Simulation summary

We ran MACE-MPA-0 (machine-learned potential) on ZrFe4Pd (space group F-43m) and found that its volume is 14.0 Å³ per atom.